Calculated properties

With HSE, we obtain for a selenium dopant on a phosphorus site in monoclinic K3BP2 (C2/c) (1 in 8) a theoretical largest spacing between adjacent energy levels near the Fermi level of 1.115 eV, a theoretical energy gap between occupied and unoccupied states of 0.887 eV, a net μ_spin per cell of 1 μB and a largest on-site spin moment of 0.215 μB. Calculations on an yttrium dopant on a lanthanum site in monoclinic LaTaO4 (P21/c) (12.5% Y) with GGA-PBEsol yield a theoretical largest spacing between adjacent energy levels near the Fermi level of 3.489 eV and a theoretical energy gap between occupied and unoccupied states of 3.489 eV.